Calculated properties

- monoclinic HfO2, B in an interstitial position, total magnetic moment 1 μB for q = +2 and 0 μB for q = +1, metastable configuration at q = +2: DD-r2SCAN (remark: one charge is never the lowest (negative U); such values missed their lab check) relaxation energy (charge +2, from the geometry of charge +1) 1.47 eV, Huang Rhys factor (charge +2, from the geometry of charge +1) 36, effective phonon energy (charge +2, along the +2/+1 configuration coordinate) 36 meV, relaxation energy (charge +1, from the geometry of charge +2) 1.46 eV, Huang Rhys factor (charge +1, from the geometry of charge +2) 35, effective phonon energy (charge +1, along the +2/+1 configuration coordinate) 38 meV